Relaxed structures from a DFT study of these cases:
- Fe on In's site with added H near the interface of amorphous HfO2 on amorphous In2O3
- Fe on In's site near the interface of amorphous HfO2 on amorphous In2O3

They can include metastable forms and reference structures, such as a clean host or a free molecule. Learned potentials proposed many of the starting structures, and made any amorphous part.

A periodic cell (FeHHf40In51O158, charge +4), relaxed in r2SCAN:
251
Lattice="11 0 0 0 11 0 0 0 26.2338" pbc="T T T"
O 10.909 9.518 0.032
Hf 5.401 5.502 0.177
O 9.531 7.227 0.326
Hf 7.741 8.235 0.262
O 5.856 9.508 0.265
O 10.948 4.592 0.428
In 9.815 0.239 0.619
O 1.111 0.853 0.554
O 3.801 6.546 0.626
O 7.729 0.911 0.735
In 1.725 5.743 0.727
O 2.723 3.722 0.984
O 2.801 9.682 1.169
In 0.771 2.896 1.326
In 5.755 0.382 1.393
In 4.391 8.366 1.48
O 3.808 1.31 1.589
O 8.676 9.458 1.721
O 9.932 1.998 1.856
O 6.609 7.502 1.913
In 7.959 2.858 1.979
O 5.575 4.718 1.994
In 10.647 8.43 1.953
O 1.405 7.34 2.202
In 2.159 0.195 2.462
O 6.12 2.091 2.644
In 4.224 3.131 2.652
O 1.01 4.866 2.882
O 8.248 4.663 3.115
O 0.205 10.268 3.115
O 5.636 10.187 3.245
O 1.38 2.014 3.258
In 6.513 5.953 3.4
In 7.444 9.033 3.377
O 4.245 7.536 3.458
In 10.134 5.431 3.602
O 9.803 7.531 3.75
In 2.388 6.498 3.83
In 10.34 1.426 3.87
O 8.299 1.897 4.054
O 3.509 4.53 4.15
In 6.367 0.92 4.522
O 2.681 10.58 4.508
O 4.345 1.981 4.62
In 1.586 3.645 4.609
O 10.437 3.485 4.77
O 7.018 7.505 4.769
In 4.23 9.081 4.886
O 7.842 10.303 5.008
In 0.803 9.625 5.056
In 8.266 3.599 5.325
O 6.381 4.907 5.293
O 2.253 8.091 5.367
O 1.29 5.624 5.551
O 10.757 0.525 5.701
O 9.154 5.535 5.687
In 4.765 3.672 5.785
In 8.911 7.577 5.77
In 3.204 0.898 6.109
O 6.729 2.366 6.168
O 5.092 10.697 6.181
O 1.873 2.627 6.433
O 10.343 8.938 6.497
In 9.021 10.662 6.631
In 6.071 6.335 6.823
O 4.629 7.931 6.763
In 10.755 4.913 6.906
In 2.623 6.725 7.023
O 4.218 5.21 7.2
In 0.36 1.643 7.517
O 4.237 2.324 7.481
O 9.685 3.117 7.474
O 7.404 7.907 7.464
O 1.928 10.927 7.613
In 6.051 1.368 7.829
In 5.75 9.396 7.811
O 1.53 5.022 8.123
O 7.46 10.784 8.104
O 10.124 6.489 8.184
O 10.193 0.133 8.378
In 2.93 3.602 8.465
In 0.431 9.297 8.546
O 7.222 5.26 8.562
O 1.74 7.698 8.639
In 8.402 7.084 9.129
O 4.799 10.972 9.067
In 8.687 3.533 9.313
O 1.486 2.198 9.367
O 6.654 2.428 9.545
In 2.704 0.388 9.584
In 0.67 6.076 9.683
O 5.54 8.101 9.703
O 9.63 8.862 9.687
In 5.956 4.446 10.007
In 8.813 10.897 9.963
O 10.295 4.519 10.135
O 3.986 4.16 10.159
O 1.38 10.025 10.413
H 6.613 9.423 10.48
O 9.336 1.9 10.636
In 5.595 0.962 10.865
O 6.912 10.24 10.904
In 0.32 2.92 11.072
O 7.88 7.367 11.127
O 3.482 7.328 11.243
Fe 5.165 7.656 11.223
O 3.614 1.157 11.335
O 7.625 4.292 11.318
O 0.495 7.169 11.443
O 1.573 4.717 11.478
O 5.548 6.01 11.541
In 9.698 8.3 11.792
In 1.909 8.689 11.877
In 3.518 5.194 12.009
O 9.174 10.353 12.027
O 6.749 1.249 12.507
In 8.305 2.667 12.472
In 7.646 5.94 12.641
O 5.448 8.45 12.611
O 0.959 1.611 12.728
O 10.199 3.698 12.906
In 0.171 5.534 12.928
In 3.03 2.169 13.083
O 4.494 3.634 13.085
O 9.46 6.828 13.348
O 0.239 9.03 13.299
In 7.438 10.451 13.293
In 10.596 0.002 13.356
O 3.132 9.192 13.471
O 9.291 1.533 14.03
O 3.696 6.151 13.97
O 7.255 3.372 14.243
O 1.628 3.906 14.16
O 6.539 5.884 14.35
O 3.727 0.975 14.613
Hf 0.126 2.672 14.622
O 8.82 9.378 14.638
Hf 4.308 8.033 14.68
Hf 5.451 4.148 14.817
O 0.69 6.358 14.797
In 2.28 10.458 14.91
Hf 10.445 8.004 15.149
O 6.188 8.346 15.146
O 6.965 0.329 15.169
O 0.559 0.578 15.168
Hf 2.397 5.439 15.501
Hf 8.013 2.177 15.704
O 9.694 3.612 15.708
O 1.231 8.823 15.732
O 3.609 3.825 15.887
O 9.089 6.478 16.124
O 3.888 9.687 16.116
Hf 4.975 0.627 16.247
Hf 7.085 6.837 16.241
O 5.934 2.564 16.287
O 3.382 7.13 16.288
Hf 8.152 10.056 16.533
O 9.249 0.778 16.64
O 0.953 2.507 16.591
O 5.748 5.313 16.602
O 9.918 8.993 16.939
Hf 9.357 4.786 17.317
O 1.82 5.056 17.389
Hf 2.356 8.516 17.416
Hf 0.178 0.859 17.457
O 8.061 3.229 17.539
O 7.28 8.41 17.462
O 6.351 10.852 17.509
O 3.633 1.124 17.609
Hf 2.618 3.126 17.671
Hf 6.279 4.026 18.028
O 1.42 10.333 17.959
O 0.796 7.438 18.13
O 7.624 5.67 18.215
O 4.447 3.427 18.544
O 10.631 4.492 18.768
O 8.568 10.175 18.805
O 10.093 1.565 19.044
O 1.523 1.678 18.955
Hf 10.204 8.621 18.984
Hf 6.572 9.661 19.11
O 3.224 9.025 19.22
Hf 2.951 0.134 19.424
Hf 1.278 5.809 19.378
O 5.84 7.863 19.518
O 2.163 3.883 19.636
O 3.212 6.26 19.62
O 9.023 7.302 19.818
O 4.992 10.742 19.887
Hf 0.242 2.951 20.145
O 6.154 4.498 20.085
Hf 7.151 6.426 20.251
Hf 8.96 0.558 20.421
O 10.575 9.997 20.377
Hf 4.125 3.663 20.522
O 7.234 1.791 20.575
O 0.467 7.513 20.612
Hf 4.059 7.646 20.619
O 3.683 1.695 20.785
O 7.22 10.229 21.03
O 0.33 4.95 21.168
O 2.005 10.71 21.232
O 9.597 2.486 21.332
O 8.482 5.148 21.266
Hf 5.661 0.772 21.531
O 5.501 6.625 21.636
Hf 7.506 3.482 21.811
Hf 0.895 9.119 21.844
Hf 9.903 6.564 21.868
O 1.109 2.473 21.978
O 3.227 4.716 21.965
O 7.845 7.578 21.999
O 5.411 2.86 22.125
O 2.773 8.001 22.132
O 9.294 0.143 22.377
O 10.028 8.544 22.691
O 4.288 10.91 22.719
Hf 2.51 1.067 22.818
Hf 8.053 9.562 22.894
Hf 1.336 4.452 23.016
O 6.534 4.756 23.231
Hf 10.255 1.766 23.273
O 0.566 6.438 23.251
O 6.795 0.303 23.489
O 8.244 2.76 23.493
Hf 6.631 6.757 23.479
Hf 4.481 4.385 23.57
O 6.198 8.793 23.662
O 0.829 0.537 23.751
O 3.018 2.818 23.802
O 9.088 6.304 23.925
O 1.189 8.989 23.907
O 10.781 3.64 24.002
Hf 2.67 7.29 24.118
O 4.692 6.358 24.198
O 2.541 5.228 24.457
Hf 5.058 10.292 24.528
Hf 10.474 7.877 24.744
O 8.6 9.053 24.831
O 3.152 0.42 24.851
O 9.381 1.111 25.009
O 3.565 8.903 24.973
Hf 7.447 1.764 25.076
In 9.404 4.706 25.282
O 4.977 3.822 25.47
O 5.503 1.114 25.564
O 6.889 6.599 25.599
Hf 1.821 10.095 25.601
O 1.274 7.314 25.656
In 3.545 2.232 25.862
O 7.87 3.565 26.149

A periodic cell (FeHHf40In51O158, charge +3, net moment 3 μB), relaxed in r2SCAN:
251
Lattice="11 0 0 0 11 0 0 0 26.2338" pbc="T T T"
O 10.913 9.513 0.029
Hf 5.369 5.504 0.15
Hf 7.745 8.235 0.248
O 9.528 7.229 0.318
O 5.851 9.51 0.26
O 10.954 4.577 0.375
In 9.825 0.245 0.6
O 1.111 0.853 0.554
O 3.782 6.553 0.637
O 7.729 0.909 0.719
In 1.696 5.748 0.743
O 2.72 3.722 0.981
O 2.803 9.68 1.161
In 5.753 0.39 1.382
In 0.764 2.911 1.354
In 4.393 8.373 1.481
O 3.801 1.307 1.582
O 8.686 9.472 1.698
O 9.931 1.992 1.853
O 6.617 7.53 1.915
In 7.962 2.856 1.955
O 5.569 4.74 1.977
In 10.647 8.439 1.955
O 1.361 7.307 2.232
In 2.159 0.187 2.461
O 6.115 2.111 2.619
In 4.217 3.143 2.626
O 0.957 4.778 2.849
O 8.25 4.662 3.121
O 0.218 10.247 3.146
O 5.664 10.209 3.237
O 1.362 1.982 3.279
In 6.512 5.976 3.378
In 7.464 9.044 3.362
O 4.244 7.563 3.467
In 10.149 5.447 3.619
O 9.725 7.533 3.718
In 2.39 6.505 3.826
In 10.326 1.407 3.876
O 8.291 1.882 4.018
O 3.468 4.559 4.114
In 6.367 0.927 4.507
O 2.713 10.575 4.514
O 4.328 2.021 4.585
In 1.56 3.634 4.605
O 10.404 3.477 4.806
O 6.971 7.532 4.77
In 4.267 9.086 4.924
O 7.894 10.285 5.003
In 0.847 9.647 5.098
In 8.236 3.631 5.25
O 6.366 4.952 5.264
O 2.285 8.083 5.394
O 1.214 5.635 5.505
O 10.758 0.517 5.713
In 4.742 3.734 5.732
O 9.133 5.558 5.704
In 8.893 7.608 5.738
In 3.229 0.926 6.101
O 6.726 2.415 6.103
O 5.135 10.751 6.141
O 1.853 2.609 6.423
O 10.387 8.9 6.513
In 9.051 10.638 6.644
In 6.067 6.405 6.795
In 10.717 4.872 6.91
O 4.665 8.029 6.862
In 2.577 6.698 7.006
O 4.194 5.291 7.118
O 4.258 2.428 7.406
O 7.456 7.981 7.438
In 0.369 1.602 7.538
O 9.694 3.065 7.514
O 1.945 10.908 7.586
In 6.077 1.493 7.8
In 5.819 9.51 7.833
O 1.525 4.995 8.081
O 7.498 10.905 8.071
O 10.155 6.443 8.242
O 10.23 0.046 8.416
In 2.939 3.6 8.475
O 7.142 5.375 8.533
In 0.449 9.22 8.579
O 1.825 7.642 8.712
O 4.761 0.174 8.963
In 8.398 7.08 9.089
O 1.506 2.178 9.361
In 8.725 3.438 9.363
O 6.68 2.496 9.536
In 2.695 0.371 9.586
In 0.691 5.983 9.713
O 9.62 8.782 9.735
H 3.351 7.545 10.04
O 5.956 9.057 10.019
In 8.788 10.82 9.974
O 4.021 4.252 10.104
O 10.362 4.402 10.129
In 6.013 4.518 10.066
O 1.425 9.951 10.395
O 9.356 1.794 10.653
O 6.751 10.122 10.657
In 5.564 0.982 10.812
O 3.669 7.496 10.967
In 0.356 2.828 11.117
O 7.667 7.289 11.099
Fe 5.746 7.682 11.204
O 3.598 1.198 11.321
O 7.725 4.25 11.309
O 0.484 7.128 11.447
O 1.635 4.712 11.471
O 5.627 5.93 11.688
In 9.639 8.22 11.817
In 1.932 8.626 11.892
In 3.592 5.274 11.969
O 8.952 10.215 12.05
O 6.791 1.099 12.408
In 8.291 2.576 12.452
O 0.968 1.559 12.766
In 7.566 5.798 12.773
O 10.21 3.642 12.887
In 0.185 5.47 12.924
O 5.748 8.642 12.908
In 3.018 2.204 13.082
O 4.489 3.66 13.11
O 9.392 6.724 13.289
O 0.19 8.965 13.285
In 7.119 10.178 13.271
O 3.138 9.091 13.466
In 10.284 10.809 13.566
O 3.62 6.231 13.882
O 9.27 1.543 14.031
O 7.268 3.454 14.204
O 1.616 3.907 14.157
O 6.373 6.011 14.466
O 3.684 0.96 14.593
Hf 0.148 2.604 14.581
Hf 4.532 8.029 14.577
O 8.849 9.355 14.624
O 0.639 6.31 14.802
In 2.251 10.399 14.805
Hf 5.431 4.142 14.859
O 6.922 0.293 15.119
O 0.51 0.494 15.166
Hf 10.441 7.957 15.183
Hf 2.405 5.48 15.467
O 6.297 8.448 15.513
Hf 7.994 2.122 15.665
O 9.707 3.549 15.686
O 1.217 8.778 15.709
O 3.6 3.843 15.868
O 3.883 9.678 16.036
O 9.061 6.433 16.134
Hf 4.943 0.559 16.205
O 5.931 2.523 16.247
O 3.448 7.12 16.242
Hf 7.071 6.808 16.41
Hf 8.064 9.957 16.505
O 9.185 0.702 16.598
O 0.969 2.437 16.555
O 5.751 5.239 16.695
O 9.921 9.001 16.929
Hf 9.368 4.713 17.282
Hf 2.391 8.491 17.344
Hf 0.154 0.799 17.418
O 1.814 5.044 17.356
O 8.069 3.162 17.509
O 6.297 10.728 17.482
O 3.644 1.1 17.593
Hf 2.608 3.107 17.637
O 7.48 8.314 17.686
O 1.445 10.318 17.913
Hf 6.299 3.939 18.067
O 0.799 7.434 18.104
O 7.656 5.586 18.268
O 4.441 3.379 18.532
O 10.638 4.457 18.74
O 8.557 10.211 18.813
O 1.512 1.648 18.928
O 10.084 1.549 19.01
Hf 10.168 8.591 18.959
Hf 6.584 9.628 19.131
O 3.219 8.989 19.186
Hf 1.269 5.799 19.344
Hf 2.941 0.104 19.385
O 5.818 7.83 19.519
O 2.152 3.859 19.605
O 3.207 6.216 19.617
O 9.053 7.247 19.868
O 4.977 10.714 19.883
Hf 0.242 2.923 20.113
O 6.132 4.472 20.102
Hf 7.147 6.403 20.253
O 10.573 9.968 20.342
Hf 8.955 0.553 20.399
O 7.217 1.782 20.55
Hf 4.101 3.64 20.503
O 0.483 7.493 20.596
Hf 4.04 7.621 20.6
O 3.672 1.673 20.774
O 7.204 10.222 21.042
O 0.323 4.936 21.143
O 2.002 10.687 21.213
O 9.593 2.47 21.307
O 8.46 5.128 21.287
Hf 5.642 0.754 21.513
O 5.488 6.607 21.641
Hf 7.482 3.463 21.808
Hf 9.9 6.546 21.847
Hf 0.889 9.098 21.819
O 3.214 4.695 21.95
O 1.105 2.454 21.955
O 7.827 7.572 21.992
O 5.394 2.838 22.123
O 2.771 7.985 22.126
O 9.297 0.124 22.357
O 10.024 8.526 22.673
O 4.285 10.893 22.713
Hf 2.503 1.049 22.797
Hf 8.051 9.55 22.887
Hf 1.326 4.441 22.992
Hf 10.251 1.751 23.248
O 6.521 4.735 23.239
O 0.559 6.425 23.241
O 6.795 0.287 23.493
O 8.238 2.74 23.477
Hf 6.623 6.741 23.472
Hf 4.465 4.366 23.557
O 0.824 0.528 23.736
O 6.202 8.777 23.676
O 3.005 2.8 23.79
O 9.073 6.3 23.917
O 1.182 8.977 23.894
O 10.766 3.628 23.964
Hf 2.659 7.277 24.109
O 4.686 6.341 24.208
O 2.535 5.216 24.431
Hf 5.055 10.283 24.525
Hf 10.471 7.867 24.731
O 3.147 0.406 24.839
O 8.612 9.055 24.823
O 9.379 1.1 24.99
O 3.562 8.89 24.963
Hf 7.441 1.747 25.061
In 9.399 4.688 25.251
O 4.955 3.811 25.462
O 5.493 1.11 25.554
O 6.877 6.596 25.603
Hf 1.823 10.079 25.595
O 1.27 7.31 25.651
In 3.519 2.22 25.854
O 7.87 3.554 26.13

A periodic cell (FeHHf40In51O158, charge +3, net moment 3 μB), relaxed in r2SCAN:
251
Lattice="11 0 0 0 11 0 0 0 26.2338" pbc="T T T"
O 10.88 9.498 0.02
Hf 7.716 8.149 0.228
Hf 5.6 5.468 0.317
O 9.523 7.157 0.272
O 5.838 9.463 0.279
O 10.985 4.569 0.418
O 3.9 6.428 0.525
In 9.832 0.242 0.625
O 1.075 0.831 0.574
In 1.806 5.684 0.575
O 7.737 0.884 0.741
O 2.73 3.675 0.996
O 2.789 9.67 1.133
In 5.747 0.333 1.405
In 0.774 2.901 1.401
In 4.308 8.276 1.383
O 3.801 1.267 1.602
O 6.534 7.17 1.658
O 8.668 9.348 1.69
O 9.922 1.986 1.897
In 10.726 8.331 1.898
In 7.942 2.841 2.031
O 5.608 4.588 2.094
O 1.505 7.239 2.083
In 2.148 0.151 2.463
O 6.123 2.005 2.663
In 4.218 3.057 2.697
O 1.013 4.745 2.902
O 8.253 4.648 3.142
O 0.222 10.184 3.077
O 1.385 1.947 3.295
O 5.661 10.164 3.279
In 6.486 5.93 3.444
O 4.274 7.481 3.375
In 7.509 9.141 3.361
In 10.164 5.35 3.611
O 10.006 7.469 3.749
In 2.386 6.426 3.769
In 10.326 1.413 3.914
O 8.285 1.914 4.091
O 3.528 4.487 4.174
O 2.721 10.534 4.51
In 6.377 0.917 4.578
In 1.604 3.593 4.643
O 7.136 7.548 4.552
O 4.378 1.955 4.663
O 10.452 3.42 4.827
In 4.266 9.021 4.831
In 0.818 9.56 5.018
O 7.887 10.345 5.033
O 2.264 8.026 5.291
In 8.277 3.59 5.401
O 6.402 4.964 5.393
O 1.304 5.579 5.551
O 10.759 0.45 5.696
O 9.203 5.502 5.675
In 8.954 7.534 5.667
In 4.806 3.659 5.823
In 3.241 0.838 6.136
O 6.739 2.356 6.234
O 5.151 10.675 6.242
O 1.903 2.56 6.439
O 10.404 8.871 6.496
O 4.646 7.88 6.625
In 9.038 10.553 6.689
In 10.764 4.898 6.933
In 2.636 6.678 6.966
In 6.037 6.299 7.057
O 4.193 5.16 7.236
O 7.543 7.88 7.245
In 0.363 1.617 7.487
O 4.251 2.285 7.506
O 9.676 3.09 7.481
O 1.955 10.864 7.618
In 6.061 1.321 7.889
In 5.741 9.305 7.852
O 1.532 4.976 8.122
O 10.14 6.455 8.242
O 7.486 10.721 8.259
O 10.242 0.093 8.357
In 2.95 3.572 8.488
In 0.48 9.223 8.513
O 7.282 5.175 8.581
O 1.842 7.638 8.656
In 8.349 7.131 9.044
O 4.792 10.94 9.108
O 5.794 7.666 9.173
O 1.473 2.168 9.348
In 8.692 3.515 9.329
In 2.672 0.368 9.595
O 6.622 2.384 9.613
In 0.673 6.009 9.696
O 9.644 8.849 9.652
In 8.907 10.882 9.957
O 3.995 4.235 10.134
O 10.34 4.437 10.144
In 5.984 4.455 10.081
H 3.123 7.424 10.083
O 1.338 9.996 10.388
O 9.381 1.837 10.638
In 5.474 0.882 10.906
O 3.382 7.401 11.032
Fe 5.671 7.742 10.959
In 0.348 2.87 11.091
O 7.879 7.327 11.084
O 3.522 1.276 11.323
O 7.701 4.206 11.315
O 5.481 9.591 11.269
O 0.465 7.124 11.434
O 1.625 4.683 11.529
O 5.648 6.014 11.578
In 9.678 8.231 11.751
In 3.595 5.35 11.929
In 1.881 8.675 11.87
O 8.934 10.207 11.99
O 6.89 0.924 12.297
In 8.271 2.537 12.428
In 7.645 5.869 12.611
O 5.737 8.957 12.561
O 0.895 1.547 12.762
O 10.176 3.658 12.907
In 0.159 5.492 12.915
In 2.956 2.288 13.091
O 4.458 3.714 13.077
O 9.439 6.803 13.347
O 0.178 9.025 13.256
O 3.101 9.23 13.426
In 7.267 10.187 13.424
In 10.407 10.923 13.387
O 3.648 6.243 13.927
O 9.246 1.51 14.034
O 7.133 3.165 14.148
O 1.599 3.873 14.176
O 6.677 5.727 14.401
O 3.695 1.034 14.595
Hf 0.077 2.637 14.606
Hf 4.218 8.089 14.679
O 8.843 9.39 14.678
Hf 5.446 4.113 14.798
O 0.676 6.344 14.784
In 2.231 10.515 14.825
O 6.136 8.239 14.983
O 6.925 0.293 15.191
O 0.48 0.551 15.178
Hf 10.431 7.979 15.151
Hf 2.394 5.445 15.473
Hf 7.968 2.159 15.698
O 9.624 3.602 15.673
O 1.213 8.848 15.682
O 3.589 3.834 15.874
O 9.079 6.494 16.135
O 3.844 9.731 16.087
Hf 4.932 0.636 16.245
Hf 7.05 6.829 16.203
O 5.9 2.568 16.294
O 3.345 7.154 16.284
O 0.921 2.513 16.579
O 5.691 5.33 16.597
Hf 8.16 10.072 16.577
O 9.223 0.809 16.653
O 9.911 8.999 16.949
Hf 9.325 4.783 17.291
O 1.796 5.065 17.359
O 7.202 8.449 17.382
Hf 2.307 8.552 17.379
Hf 0.151 0.875 17.456
O 8.018 3.239 17.524
O 6.32 10.911 17.538
O 3.596 1.132 17.611
Hf 2.587 3.144 17.661
Hf 6.236 4.039 18.009
O 1.362 10.34 17.977
O 0.774 7.444 18.088
O 7.596 5.68 18.187
O 4.411 3.435 18.543
O 10.605 4.497 18.741
O 8.546 10.179 18.801
O 10.064 1.581 19.049
O 1.496 1.7 18.951
Hf 10.201 8.634 18.98
Hf 6.541 9.689 19.104
O 3.208 9.06 19.168
Hf 1.249 5.822 19.346
Hf 2.924 0.158 19.426
O 5.827 7.883 19.454
O 2.136 3.906 19.626
O 3.176 6.282 19.582
O 9.001 7.319 19.791
O 4.96 10.737 19.919
Hf 0.215 2.969 20.142
O 6.136 4.497 20.066
Hf 7.138 6.434 20.202
Hf 8.941 0.574 20.433
O 10.55 10.02 20.374
Hf 4.109 3.681 20.527
Hf 4.035 7.682 20.547
O 7.216 1.807 20.588
O 0.447 7.532 20.562
O 3.666 1.715 20.779
O 7.209 10.25 21.026
O 0.294 4.961 21.148
O 8.458 5.162 21.237
O 1.975 10.746 21.23
O 9.579 2.499 21.339
Hf 5.645 0.791 21.545
O 5.477 6.639 21.522
Hf 7.476 3.506 21.816
Hf 9.891 6.567 21.846
Hf 0.88 9.133 21.814
O 1.097 2.499 21.973
O 3.204 4.725 21.971
O 7.82 7.588 21.983
O 5.387 2.87 22.128
O 2.768 8.073 22.06
O 9.28 0.161 22.39
O 10.014 8.55 22.658
O 4.265 10.947 22.736
Hf 2.487 1.095 22.83
Hf 8.041 9.572 22.89
Hf 1.324 4.473 23.002
O 6.484 4.794 23.185
O 0.662 6.498 23.155
Hf 10.234 1.803 23.285
Hf 6.498 6.809 23.382
O 6.782 0.331 23.505
O 8.211 2.791 23.509
Hf 4.455 4.409 23.607
O 6.158 8.844 23.616
O 0.812 0.594 23.78
O 3.015 2.833 23.815
O 9.231 6.285 23.885
O 1.168 9.043 23.868
O 10.762 3.679 23.986
O 4.574 6.439 23.979
Hf 2.635 7.312 24.036
O 2.499 5.234 24.494
Hf 5.033 10.312 24.533
Hf 10.471 7.883 24.703
O 8.576 9.021 24.806
O 3.139 0.44 24.869
O 3.539 8.913 24.944
O 9.372 1.148 25.026
Hf 7.439 1.785 25.099
In 9.411 4.75 25.326
O 6.901 6.569 25.418
O 5.004 3.875 25.493
O 5.5 1.119 25.591
O 1.268 7.338 25.61
Hf 1.797 10.107 25.59
In 3.57 2.247 25.879
O 7.839 3.614 26.194

A periodic cell (FeHHf40In51O158, charge +1, net moment 5 μB), relaxed in r2SCAN:
251
Lattice="11 0 0 0 11 0 0 0 26.2338" pbc="T T T"
O 10.904 9.506 0.025
Hf 7.749 8.197 0.221
Hf 5.58 5.454 0.312
O 9.546 7.165 0.252
O 5.877 9.485 0.251
O 0.049 4.598 0.398
In 9.881 0.268 0.605
O 1.118 0.838 0.579
In 1.835 5.744 0.566
O 3.933 6.474 0.579
O 7.768 0.893 0.739
O 2.767 3.705 1.007
O 2.842 9.661 1.138
In 5.777 0.352 1.396
In 0.808 2.954 1.446
In 4.405 8.316 1.464
O 3.821 1.274 1.6
O 8.688 9.348 1.709
O 6.604 7.314 1.788
O 9.955 2.01 1.866
In 10.697 8.338 1.93
In 7.979 2.861 2.056
O 5.636 4.62 2.1
O 1.468 7.249 2.104
In 2.163 0.152 2.458
O 6.137 2.029 2.651
In 4.219 3.068 2.705
O 1.044 4.763 2.938
O 8.337 4.696 3.095
O 0.218 10.2 3.085
O 5.652 10.119 3.208
O 1.419 1.959 3.303
O 4.269 7.484 3.419
In 7.476 9.028 3.359
In 6.599 5.898 3.451
In 10.216 5.364 3.75
In 2.387 6.416 3.773
O 9.944 7.471 3.792
In 10.342 1.384 3.875
O 8.299 1.9 4.077
O 3.525 4.486 4.196
O 2.689 10.538 4.505
In 6.376 0.889 4.551
O 4.375 1.945 4.638
O 10.438 3.389 4.731
In 1.58 3.6 4.708
O 7.126 7.496 4.695
In 4.243 9.029 4.863
In 0.806 9.569 5.046
O 7.869 10.316 4.963
O 2.252 8.017 5.264
O 6.484 4.889 5.358
In 8.383 3.512 5.502
O 1.244 5.557 5.615
O 10.746 0.462 5.688
In 4.833 3.651 5.796
In 8.956 7.508 5.773
O 9.266 5.473 5.856
In 3.221 0.842 6.134
O 6.747 2.319 6.198
O 5.092 10.636 6.171
O 1.866 2.557 6.484
O 10.333 8.912 6.478
O 4.68 7.87 6.649
In 8.999 10.615 6.639
In 6.105 6.281 6.939
In 2.679 6.681 6.941
O 4.283 5.171 7.205
In 10.797 4.921 7.265
O 4.257 2.31 7.442
O 9.627 3.029 7.398
In 0.358 1.545 7.535
O 7.474 7.844 7.463
O 1.905 10.88 7.595
In 6.042 1.352 7.869
In 5.691 9.317 7.909
O 7.411 10.738 8.073
O 1.715 5.049 8.19
O 10.386 6.693 8.305
O 10.143 0.065 8.394
In 3.007 3.527 8.543
O 1.898 7.799 8.489
O 7.303 5.236 8.597
In 0.349 9.152 8.554
O 4.719 10.976 9.004
In 8.544 7.016 9.111
In 8.656 3.411 9.307
O 1.52 2.127 9.367
O 5.216 7.913 9.489
In 2.637 0.266 9.604
O 6.654 2.415 9.577
O 10.447 4.386 9.703
H 4.281 7.658 9.684
O 9.571 8.855 9.738
In 1.169 6.175 9.838
In 8.661 10.793 9.971
O 4.066 4.124 10.206
In 6.021 4.58 10.151
O 1.318 9.91 10.445
O 9.323 1.807 10.639
O 6.741 9.918 10.74
In 5.593 0.742 10.834
O 2.985 7.055 10.941
In 0.312 2.954 11.004
O 7.873 7.3 11.107
Fe 6.097 8.113 11.236
O 3.614 1.029 11.332
O 7.776 4.311 11.302
O 1.604 4.652 11.519
O 0.292 7.099 11.466
O 5.664 6.112 11.652
In 9.633 8.294 11.851
In 1.909 8.535 11.9
In 3.635 5.367 11.973
O 9.015 10.311 12.07
In 8.248 2.612 12.414
O 6.726 1.163 12.462
O 0.955 1.65 12.693
O 10.177 3.692 12.805
In 7.57 5.854 12.781
In 0.142 5.517 12.949
In 3.052 2.194 12.965
O 4.446 3.686 13.106
O 5.875 8.684 13.06
In 10.525 0.051 13.263
O 0.195 9.072 13.293
In 7.23 10.297 13.308
O 9.375 6.816 13.408
O 3.163 8.999 13.492
O 9.251 1.591 13.994
O 3.893 6.08 14.098
O 7.204 3.591 14.155
O 1.527 4.017 14.223
O 3.658 1.009 14.559
Hf 0.119 2.679 14.581
O 6.516 6.142 14.552
O 0.716 6.49 14.725
Hf 4.575 8.037 14.671
O 8.742 9.348 14.682
Hf 5.345 4.335 14.827
In 2.271 10.41 14.763
O 0.535 0.571 15.085
Hf 10.423 8.089 15.147
O 6.896 0.408 15.15
Hf 2.371 5.548 15.5
Hf 7.944 2.263 15.599
O 9.68 3.679 15.626
O 1.207 8.866 15.707
O 6.207 8.498 15.778
O 3.56 3.902 15.907
O 3.874 9.765 16.039
Hf 4.916 0.637 16.184
O 5.894 2.649 16.226
O 9.184 6.564 16.237
O 3.365 7.212 16.277
Hf 7.138 6.891 16.46
Hf 8.085 10.123 16.503
O 9.15 0.881 16.573
O 0.893 2.48 16.576
O 5.706 5.386 16.713
O 10.043 9.386 16.898
Hf 9.393 4.777 17.279
Hf 0.104 0.803 17.388
O 1.726 5.102 17.36
Hf 2.307 8.564 17.362
O 8.042 3.267 17.458
O 6.247 10.758 17.477
O 3.659 1.203 17.603
Hf 2.564 3.164 17.641
O 7.81 8.407 17.747
O 1.525 10.441 17.869
Hf 6.249 4.021 18.011
O 0.685 7.529 18.114
O 7.657 5.651 18.247
O 4.398 3.481 18.537
O 10.605 4.495 18.781
Hf 9.957 8.653 18.831
O 8.493 10.407 18.805
O 1.505 1.713 18.932
O 10.095 1.586 19.027
Hf 6.577 9.703 19.124
O 3.194 9.072 19.178
Hf 2.932 0.184 19.367
Hf 1.212 5.869 19.364
O 5.843 7.864 19.366
O 2.13 3.932 19.624
O 3.156 6.301 19.569
O 9.059 7.237 19.896
O 4.971 10.748 19.907
Hf 0.244 2.965 20.126
O 6.132 4.502 20.081
Hf 7.151 6.434 20.225
O 10.516 9.941 20.251
Hf 8.949 0.629 20.419
Hf 4.092 3.698 20.514
Hf 4.041 7.7 20.508
O 7.21 1.824 20.581
O 0.504 7.463 20.636
O 3.68 1.733 20.766
O 7.199 10.261 21.052
O 0.298 4.95 21.18
O 1.948 10.776 21.198
O 9.588 2.519 21.328
O 8.439 5.16 21.287
Hf 5.632 0.803 21.531
O 5.498 6.694 21.527
Hf 0.865 9.131 21.737
Hf 7.46 3.511 21.828
Hf 9.904 6.563 21.843
O 1.104 2.505 21.983
O 3.205 4.745 21.98
O 7.82 7.614 21.997
O 2.793 8.083 22.037
O 5.379 2.881 22.142
O 9.333 0.152 22.364
O 10.029 8.556 22.643
O 4.272 10.95 22.728
Hf 2.478 1.084 22.825
Hf 8.062 9.586 22.884
Hf 1.322 4.473 23.021
O 6.481 4.799 23.212
O 0.642 6.484 23.225
Hf 10.241 1.816 23.274
Hf 6.53 6.814 23.406
O 6.8 0.338 23.512
O 8.212 2.781 23.501
Hf 4.452 4.412 23.605
O 6.193 8.845 23.648
O 0.816 0.625 23.797
O 3.008 2.835 23.823
O 1.187 9.064 23.819
O 9.188 6.315 23.9
O 10.751 3.691 23.994
O 4.597 6.443 23.992
Hf 2.66 7.334 23.999
O 2.515 5.255 24.505
Hf 5.057 10.324 24.53
Hf 10.499 7.902 24.685
O 8.618 9.056 24.809
O 3.15 0.426 24.869
O 3.57 8.918 24.907
O 9.382 1.15 25.012
Hf 7.455 1.796 25.107
In 9.434 4.796 25.355
O 4.994 3.879 25.501
O 6.885 6.599 25.486
O 5.51 1.139 25.589
O 1.331 7.426 25.608
Hf 1.832 10.06 25.596
In 3.548 2.234 25.885
O 7.864 3.627 26.196
